Computed values

## Bi3Cd4Cs (P4/mmm), uniaxial [110] strain of +2.4%
r²SCAN results
average strain perpendicular to the loading direction: -0.873 %

## ZnAg4Sc5 (P4/mmm), uniaxial [110] strain of -3%
r²SCAN results
average strain perpendicular to the loading direction: 0.991 %